Simulation summary

r2SCAN gives Zr6MoIn [R-3] a resistivity–mean free path product along the worst axis of 21.9 ×10⁻¹⁶ Ω m².
r2SCAN predicts that IrRhRuMo [Pmmm] has a resistivity–mean free path product along the worst axis of 9.24 ×10⁻¹⁶ Ω m².
r2SCAN predicts that BaAu2Si2 [Fddd] has a resistivity–mean free path product along the worst axis of 39.2 ×10⁻¹⁶ Ω m².
r2SCAN gives GaZn2Sc3 [P-3m1] a resistivity–mean free path product along the worst axis of 15.9 ×10⁻¹⁶ Ω m².
r2SCAN predicts that AlMn4Ge [Pmc21] has a resistivity–mean free path product along the worst axis of 30.8 ×10⁻¹⁶ Ω m².
r2SCAN+rVV10 gives Ba3Au2P4 [C2/m] a resistivity–mean free path product along the worst axis of 99.0 ×10⁻¹⁶ Ω m².
r2SCAN gives AlFe2 [Cmcm] a resistivity–mean free path product along the worst axis of 11.8 ×10⁻¹⁶ Ω m² and a spin polarization P of the electric current of 69 %.
r2SCAN predicts that PdVTa6 [I4/mmm] has a resistivity–mean free path product along the worst axis of 19.6 ×10⁻¹⁶ Ω m².
r2SCAN+rVV10 gives AgGdRbTe3 [Cmcm] a resistivity–mean free path product along the worst axis of 245 ×10⁻¹⁶ Ω m² and a spin polarization P of the electric current of 23 %.
r2SCAN gives GaZn8Cu6 [R-3] a resistivity–mean free path product along the worst axis of 10.2 ×10⁻¹⁶ Ω m².
r2SCAN gives Hf2Pt9Cu [P4/mmm] a resistivity–mean free path product along the worst axis of 17.3 ×10⁻¹⁶ Ω m².
r2SCAN predicts that Y3Zn2Al7 [R-3m] has a resistivity–mean free path product along the worst axis of 29.6 ×10⁻¹⁶ Ω m².